Zr in LEV-type silica with 2 Ge; PBE-D3; binding energy Eb of adsorbed CH3CN 86.1 kJ mol⁻¹; volumetric mass density 1.72 g/cm^3; PLD 3.1 Å